1. a single B adatom on Ti(0001): r2SCAN+rVV10 (remark: not checked against measurements; the adatom is metastable, as it's lower once it enters or rearranges the surface) adsorption energy relative to the free atom (negative = bound) -5.472 eV
2. the reaction SiF2N(CH3)2* → N(CH3)2* + SiF2* on Si-terminated HfSi(210) (axes b < c < a): rev-vdW-DF2 (remark: this method missed its lab check) forward activation barrier from the adsorbed reactant 0.70 eV
3. In-Ga-Zn oxide (amorphous, 2:1:1 metal atomic ratio), Zn atom (neighbours O at 1.90, 1.97 and 2.02 Å; H at 1.64 Å; nearest metal Zn at 2.72 Å; 1.64 Å from the defect) at an O vacancy with one H 2.3 Å away (charge -1; as H on metal; the missing O was bonded to 1 In, 1 Ga and 1 Zn; the metals nearest to the vacant site are Ga at 1.6 Å, In at 1.8 Å, Zn at 2.6 Å, Zn at 2.9 Å and Ga at 3.4 Å): LAK on r2SCAN geometries (remark: such values missed their lab check; a learned potential made the glass; metals trap two of the electrons, and in HSE06 such forms are almost never as stable as charge +1; the sign means little, as η is near 1) ⁶⁷Zn quadrupole coupling C_Q (eQV_zz/h) -19.2 MHz, EFG asymmetry parameter η 0.91
4. single Ni interstitial in silicon-rich amorphous SiN:H with 13% H content, q = +1 e, Fermi level in mid-gap, arithmetic mean over the global-minimum sites of the cells: r2SCAN+rVV10 on r2SCAN geometries (remark: not checked against measurements; the glass is a bond-switching model; the glass settled further in some cells) solution energy relative to bulk Ni 1.62 eV, solution energy relative to a free nickel atom -3.22 eV